Simulation summary

LDA (VWN) run on Nb4TiTaSi4 [P4/m, no. 83], under biaxial strain of +0.5% in the (001) plane finished: electronic DOS in a window of about ±0.2 eV centered on the Fermi energy = 0.572 states/eV per atom
r2SCAN+SOC run on BaMgSnSe4 [P4/nbm] finished: calculated energy gap = 2.03 eV